When I in an interstitial position in RuSi in Pm-3m (energetically most favorable site, I dislodges Si and takes its place, 8 Ru and 7 Si around I, host Si moved off regular sites) is calculated with r2SCAN meta-GGA, the shortest I-Ru interatomic distance is 2.64 Å, the shortest I-Si interatomic distance is 2.89 Å and the d(I–V_Si) with the vacancy at the nearest ideal Si site is 0.12 Å.